r²SCAN predicts that Sc₆NS₂ (P2₁/c, #14) has an occupation n_3d per Sc atom of 1.8, an occupied Sc 3d band center relative to the Fermi level of -1.60 eV, an occupation n_2p per N atom of 4.3, an occupied N 2p band center relative to the Fermi level of -4.11 eV, an occupation n_3p per S atom of 4.7 and an occupied S 3p band center relative to the Fermi level of -5.59 eV.
r²SCAN gives Cu₆ScO₈Cl (Fm3̄m, #225) an occupation n_3d per Cu atom of 9.2, an occupied Cu 3d band center relative to the Fermi level of -3.06 eV, an occupation n_3d per Sc atom of 1.1, an occupied Sc 3d band center relative to the Fermi level of -4.26 eV, an occupation n_3p per Cl atom of 5.7 and an occupied Cl 3p band center relative to the Fermi level of -2.57 eV.